{"formula": "Cu3 Fe4 Nd1 O12", "sg": "Im-3, no. 204", "xc": "r2SCAN+U", "four-phonon contribution to the total scattering rate of heat-carrying phonons at 300 K (BTE, r2SCAN+U) [%]": 3.0}
{"formula": "Mg2 N3 V1", "sg": "Cmc21, no. 36", "xc": "HSE06", "calculated VBM–CBM gap [eV]": 3.0}
{"formula": "Ca7 O2 Tl3", "sg": "Cmmm, no. 65", "xc": "r2SCAN, for the best-conducting or the mean polarisation", "remark": "above a zero of ε1 at 0.90 eV that is too damped to count", "lowest plasmon energy (best-conducting or mean polarization) [eV]": 8.28}
{"formula": "ZrTi3N4", "sg": "Cmmm", "xc": "r2SCAN", "r²SCAN fraction of the positive part of CTE(300 K) compensated by modes with γi < 0 [%]": 0.00, "r2SCAN full-QHA average linear CTE at 300 K [10⁻⁶/K]": 7.4}
{"formula": "C54 titanium digermanide", "sg": "Fddd, no. 70", "xc": "r2SCAN", "phonon-limited resistivity at 300 K along the most conductive direction (r2SCAN, with any spin-orbit correction) [μΩ cm]": 12.95}
{"formula": "MgZn4O5", "sg": "P3m1", "xc": "r2SCANh", "ΔHf [eV atom⁻¹]": -1.9}
{"formula": "cesium hydrosulfide (CsSH)", "sg": "I4/m, no. 87", "xc": "r2SCAN", "crystal density [g/cm³]": 3.50, "decomposition energy (negative if stable) [meV/atom]": -183, "E_coh per atom [eV atom⁻¹]": 2.93}
{"formula": "Al6 Hf1 Mo1", "sg": "P4/mmm, no. 123", "xc": "r2SCAN", "total magnetic moment per atom [μB per atom]": 0.0}
{"formula": "Hf1 Sn2", "sg": "P6222, no. 180", "xc": "Ziman's formula (on r2SCAN's electron-phonon coupling, with PBEsol's spin-orbit correction)", "r2SCAN phonon-limited temperature coefficient of resistivity α at 300 K with any correction for spin-orbit coupling [% per K]": 0.348}
{"formula": "La1 O6 Ta2", "sg": "C2/m, no. 12", "xc": "r2SCAN, from the optical spectrum", "plasma frequency of the Drude term [eV]": 2.38}
{"formula": "Ca7 O2 Sb3", "sg": "Cmmm, no. 65", "xc": "r2SCAN, from the optical spectrum", "plasma frequency of the Drude term [eV]": 2.17}
{"formula": "LuWO4", "sg": "P2/c", "xc": "r2SCAN+U with independent particles and r2SCAN+U's gap, at long wavelengths", "IPA birefringence Δn(0) in the static limit": 0.140, "n(0) (IPA)": 2.24}